Simulation summary

When ZnMn2CrO6 (R3) is calculated with r²SCAN, the density of states within about 0.2 eV of the Fermi level is 0.209 states/eV per atom, the spin polarisation near the Fermi level is 100 % and the largest spin moment on one atom is 3.323 μB.
When rhombohedral Ti5Al2C3 (R-3m) (uniaxial strain ε = +1% along [11-20]) is calculated with HSE, the density of states within about 0.2 eV of the Fermi level is 0.226 states/eV per atom, the energy relative to the unstrained cell is 1.398 meV/atom and the uniaxial stress, positive in tension is 3.441 GPa.
When LaIr2Zn2 (I4/mmm) is calculated with r²SCAN, the density of states within about 0.2 eV of the Fermi level is 0.405 states/eV per atom.
We ran mBEEF on hexagonal NbRuSi (P-62m) (using the HfRuSi cell parameters) and found that its density of states within about 0.2 eV of the Fermi level is 0.876 states/eV per atom.
We ran GGA-PBEsol on orthorhombic Co5Ni3Pd2 (Amm2) and found that its density of states within about 0.2 eV of the Fermi level is 1.039 states/eV per atom, its spin polarisation near the Fermi level is -71.07 % and its largest spin moment on one atom is 1.813 μB.
We ran PBEsol+SOC on cubic ZnPo (zinc polonide) (Fm-3m) and found that its density of states within about 0.2 eV of the Fermi level is 0.482 states/eV per atom, its mean Fermi velocity is 7.862 10⁵ m/s and its energy relative to the zinc blende structure is 101.5 meV/atom.
When GaBiSe2Te (P3m1) (+1.6% biaxial strain in the (0001) plane) is calculated with r²SCAN+D3(BJ), the density of states within about 0.2 eV of the Fermi level is 0.047 states/eV per atom, the energy relative to the unstrained cell is 3.895 meV/atom and the mean in-plane stress, positive in tension is 1.448 GPa.
We ran LDA on cubic InS (indium(II) sulfide) (Fm-3m) (at 1.5 gigapascals) and found that its density of states within about 0.2 eV of the Fermi level is 0.463 states/eV per atom and its mean Fermi velocity is 8.305 10⁵ m/s.
When tetragonal Pb2NbTaO6 (P4/mmm) (at 12 gigapascals) is calculated with WC, the density of states within about 0.2 eV of the Fermi level is 0.383 states/eV per atom.
We ran WC+SOC on tetragonal PtNi4Al5 (P4/m) and found that its density of states within about 0.2 eV of the Fermi level is 0.389 states/eV per atom.
We ran GGA-PBEsol on Nb7Ru (Im-3m) (+1.5% uniaxial strain along [001]) and found that its density of states within about 0.2 eV of the Fermi level is 1.049 states/eV per atom, its energy relative to the unstrained cell is 2.645 meV/atom and its uniaxial stress, positive in tension is 3.286 GPa.
We ran rev-vdW-DF2 on trigonal Mo2PtS6 (P-3m1) (using the Zr2PtS6 cell parameters) and found that its density of states within about 0.2 eV of the Fermi level is 0.548 states/eV per atom.
We ran SCAN on 1T-tungsten(IV) selenide (P-3m1) and found that its density of states within about 0.2 eV of the Fermi level is 0.412 states/eV per atom and its mean Fermi velocity is 4.097 10⁵ m/s.
When FeH3 (Pm-3m) is calculated with WC, the density of states within about 0.2 eV of the Fermi level is 0.459 states/eV per atom, the mean Fermi velocity is 3.557 10⁵ m/s, the spin polarisation near the Fermi level is -62.34 %, the shear modulus (Hill average) is 140.5 GPa, the Young's modulus (Hill average) is 349.3 GPa and the elastic constant C11 is 464.6 GPa.
When Sn2TiS3Te3 (P3m1) is calculated with LDA (remark: doubtful), the density of states within about 0.2 eV of the Fermi level is 0.389 states/eV per atom.
When Rh3Cu7 (Cm) is calculated with GGA-PBEsol, the density of states within about 0.2 eV of the Fermi level is 0.810 states/eV per atom.
When Sc4PdAu2Ga (R-3m) is calculated with r²SCAN, the density of states within about 0.2 eV of the Fermi level is 0.621 states/eV per atom, the shear modulus (Hill average) is 40.02 GPa, the Young's modulus (Hill average) is 107.0 GPa, the elastic constant C11 is 168.7 GPa, the elastic constant C12 is 86.54 GPa and the elastic constant C13 is 71.65 GPa.
We ran GGA-PBEsol on rhombohedral Ir2Pt3Cu2 (R3m) (remark: doubtful) and found that its density of states within about 0.2 eV of the Fermi level is 1.102 states/eV per atom.
When Zr4InCdC2 (P-6m2) is calculated with HSE, the density of states within about 0.2 eV of the Fermi level is 0.336 states/eV per atom.
When tetragonal RuCo2CuAl4 (I4/mmm) (+1.5% biaxial strain in (001), no Poisson relaxation) is calculated with r²SCAN, the density of states within about 0.2 eV of the Fermi level is 0.363 states/eV per atom and the mean in-plane stress, positive in tension is 5.872 GPa.
When tetragonal Fe5Ga4Si (P4/mmm) is calculated with BEEF-vdW, the density of states within about 0.2 eV of the Fermi level is 1.014 states/eV per atom, the spin polarisation near the Fermi level is -58.97 % and the largest spin moment on one atom is 0.766 μB.
When monoclinic TiMnTe4 (C2/m) is calculated with LDA, the density of states within about 0.2 eV of the Fermi level is 0.610 states/eV per atom, the spin polarisation near the Fermi level is 21.26 % and the largest spin moment on one atom is 3.033 μB.
We ran OFR2 on cubic Rb2LiCdF6 (Fm-3m) and found that its density of states within about 0.2 eV of the Fermi level is 0.740 states/eV per atom.
We ran GGA-PBEsol on tetragonal CaCu2As2 (P4/nmm) and found that its density of states within about 0.2 eV of the Fermi level is 0.268 states/eV per atom.